First-principles data

Ge(SiH3)(OH)2-SiH3 cluster model of SiGe at the third transition state of germanium–silicon bond scission by OH⁻ in water, 2 further explicit waters, etchant at 1 mol/L, associative path; at this point: H transfer by ωB97M-V/SMD//B3LYP-D4 => charge of the central Ge in Knizia's intrinsic atomic orbital scheme 1.30 e, IAO partial charge of the leaving silicon atom -0.01 e